Formula, Symmetry, Theory, Lowest zone-center optical phonon frequency (negative if imaginary) [cm^-1]
Ba2CaSe3, P-3m1, LDA, 66.57